Simulation summary

* SrCaMgSbAs [Cmc21, No. 36], v_As center: r2SCAN+rVV10 with HSE06 band edges E_ZPL (hole capture, initial charge 0) 1.21 eV, relaxation energy E_rel (hole capture, initial charge 0) 0.27 eV, mean energy of the phonons coupled to hole capture by a centre of charge 0 22 meV, lower limit on the Huang–Rhys factor for hole capture by a center of charge 0 12.2, classical hole capture barrier from the configuration coordinate diagram (initial charge 0) 0.82 eV, emission peak energy for radiative hole capture in charge state 0 0.94 eV